Simulation summary

When Ca$_{4}$Cu$_{5}$Ge$_{3}$ (space group Cm) is calculated with r2SCAN, the mean net atomic charge of Ca from Bader analysis is 1.36 e, the mean net atomic charge of Cu from Bader analysis is -0.54 e and the mean net atomic charge of Ge from Bader analysis is -0.92 e.